Ti$_{2}$S$_{3}$ (dititanium trisulfide) in R$\bar{3}$, (11$\bar{2}$3) slab, outermost layer half a layer of Ti, subsurface 3 S by DFT (r2SCAN) => electron work function 4.71 eV
FeGe$_{2}$ (iron digermanide) in Fm$\bar{3}$m, (110) slab, outermost layer FeGe$_{2}$, subsurface FeGe$_{2}$ by DFT (r2SCAN) => electron work function 4.55 eV